Simulation summary

GGA-PBEsol predicts that WC-type TaC (P-6m2) has a c13 of 147.8 GPa, a c33 of 787.1 GPa, a c44 of 86.81 GPa, a Poisson's ratio from the Hill-averaged bulk and shear moduli of 0.295, an isotropic aggregate VP of 5.978 km/s and a S-wave velocity of the polycrystalline material of 3.222 km/s. Experiment gives TaC (Fm-3m) a Poisson's ratio of 0.24 (298 K).

rev-vdW-DF2 gives rhombohedral YOI (R-3m, #166) a c13 of 12.04 GPa, a c33 of 45.76 GPa, a c44 of 9.51 GPa and a Poisson's ratio from the Hill-averaged bulk and shear moduli of 0.271.

GGA-PBEsol predicts that UAgSi (P63/mmc) has a c13 of 77.22 GPa, a c33 of 164.2 GPa, a c44 of 79.72 GPa, a largest local spin magnetic moment μ_spin of 1.891 μ_B, a Poisson's ratio from the Hill-averaged bulk and shear moduli of 0.311 and an isotropic aggregate VP of 4.023 km/s.

DFT-LDA predicts that hexagonal CoNi7 (P-6m2, #187) has a c13 of 162.4 GPa, a c33 of 443.6 GPa, a c44 of 73.02 GPa, a largest local spin magnetic moment μ_spin of 1.693 μ_B, a magnetocrystalline anisotropy per atom (positive favours an easy axis over an easy plane) of 0.016 meV/atom and a magnetocrystalline anisotropy energy per unit volume (positive values favor an easy axis) of 0.248 MJ/m³.

GGA-PBEsol predicts that tetragonal Zr2CdAl (P4/mmm, #123) (at the lattice parameters of Zr2ZnAl) has a c13 of 127.5 GPa, a c33 of 198.8 GPa, a c44 of 110.6 GPa and a Poisson's ratio from the Hill-averaged bulk and shear moduli of 0.338.

GGA-PBEsol predicts that Al4GaP5 (I-4) (on the lattice of Al4GaAs5) has a c13 of 28.96 GPa, a c33 of 94.73 GPa, a c44 of 53.15 GPa, a Poisson's ratio from the Hill-averaged bulk and shear moduli of 0.165, an isotropic aggregate VP of 6.731 km/s and a S-wave velocity of the polycrystalline material of 4.263 km/s.

BEEF-vdW gives rhombohedral NaRhS2 (R3m, #160) a c13 of 40.29 GPa, a c33 of 92.94 GPa, a c44 of 16.23 GPa, a Poisson's ratio from the Hill-averaged bulk and shear moduli of 0.317, an isotropic aggregate VP of 5.002 km/s and a S-wave velocity of the polycrystalline material of 2.589 km/s.

GGA-PBEsol predicts that tetragonal Co4AgRu5 (P4/mmm, #123) has a c13 of 205.2 GPa, a c33 of 367.0 GPa, a c44 of 163.2 GPa, a largest local spin magnetic moment μ_spin of 0.787 μ_B, a Poisson's ratio from the Hill-averaged bulk and shear moduli of 0.288 and an isotropic aggregate VP of 6.226 km/s.

r2SCAN meta-GGA predicts that tetragonal GdPt3Ge (P4mm, #99) has a c13 of 90.08 GPa, a c33 of 201.0 GPa, a c44 of 40.44 GPa, a largest local spin magnetic moment μ_spin of 7.061 μ_B, a Poisson's ratio from the Hill-averaged bulk and shear moduli of 0.317 and an isotropic aggregate VP of 3.765 km/s.

rev-vdW-DF2 gives Ca2CN2H2 (P-3m1) a c13 of 39.19 GPa, a c33 of 131.8 GPa, a c44 of 5.23 GPa, a Poisson's ratio from the Hill-averaged bulk and shear moduli of 0.373, an isotropic aggregate VP of 6.190 km/s and a S-wave velocity of the polycrystalline material of 2.782 km/s.

GGA-PBEsol gives rhombohedral CaCrCl6 (R-3, #148) a c13 of 18.70 GPa, a c33 of 45.59 GPa, a c44 of 18.75 GPa, a largest local spin magnetic moment μ_spin of 2.073 μ_B, a Poisson's ratio from the Hill-averaged bulk and shear moduli of 0.286 and an isotropic aggregate VP of 3.909 km/s.

GGA-PBEsol predicts that rhombohedral Pb4CdS2Se3 (R-3m, #166) has a c13 of 46.74 GPa, a c33 of 83.14 GPa, a c44 of 34.55 GPa, a Poisson's ratio from the Hill-averaged bulk and shear moduli of 0.312, an isotropic aggregate VP of 3.440 km/s and a S-wave velocity of the polycrystalline material of 1.799 km/s.

r2SCAN meta-GGA predicts that tetragonal BeCaO2 (I-42d, #122) has a c13 of 100.7 GPa, a c33 of 129.4 GPa, a c44 of 84.03 GPa, a Poisson's ratio from the Hill-averaged bulk and shear moduli of 0.319, an isotropic aggregate VP of 7.991 km/s and a S-wave velocity of the polycrystalline material of 4.118 km/s.

GGA-PBEsol predicts that tetragonal RbMg4Sb3 (P4/mmm, #123) has a c13 of 10.01 GPa, a c33 of 33.48 GPa, a c44 of 6.41 GPa, a Poisson's ratio from the Hill-averaged bulk and shear moduli of 0.271, an isotropic aggregate VP of 3.258 km/s and a S-wave velocity of the polycrystalline material of 1.825 km/s.

r2SCAN meta-GGA predicts that tetragonal VCuSn2 (P4/mmm, #123) (remark: not the ground state; doubtful) has a c13 of 91.86 GPa, a c33 of 173.8 GPa, a c44 of 21.00 GPa, a Poisson's ratio from the Hill-averaged bulk and shear moduli of 0.406, an isotropic aggregate VP of 4.022 km/s and a S-wave velocity of the polycrystalline material of 1.601 km/s.

GGA-PBEsol gives Fe7Si (I4/mmm) a c13 of 172.4 GPa, a c33 of 307.1 GPa, a c44 of 155.3 GPa, a largest local spin magnetic moment μ_spin of 2.246 μ_B, a magnetocrystalline anisotropy per atom (positive favours an easy axis over an easy plane) of 0.051 meV/atom and a magnetocrystalline anisotropy energy per unit volume (positive values favor an easy axis) of 0.762 MJ/m³.